First-principles data

We ran PET-OMat-S (machine-learned potential) on FeNi4 [Immm] (+3% biaxial strain in the (100) plane, other dimensions held) (remark: without LO-TO splitting) and found that its top zone-centre optical mode is 233 cm⁻¹.
When Fr2AsCl5 [I4mm] (+1.5% biaxial strain in the (001) plane) is calculated with r2SCAN, the static dielectric constant is 6.8.
We ran BEEF-vdW on BiSbTi$_4$O$_{11}$ [Cm, No. 8] and found that its ΔH$_f$ is -2.57 eV atom⁻¹.
We ran PBEsol on BaSe3 [Cmcm] and found that its G$_{VRH}$ is 8.32 GPa, its modulus of elasticity (Hill average) is 22.02 GPa, its ν$_{VRH}$ is 0.324, its polycrystalline longitudinal sound velocity is 2.568 km s⁻¹, its polycrystalline shear wave velocity is 1.311 km s⁻¹ and its θ$_D$ from the mean sound velocity is 137.6 K.